GeH4 [Cmcm] | r2SCAN+rVV10 (remark: doubtful: two programs disagree under rev-vdW-DF2) | minimum distance from Ge to any other atom 2.281 Å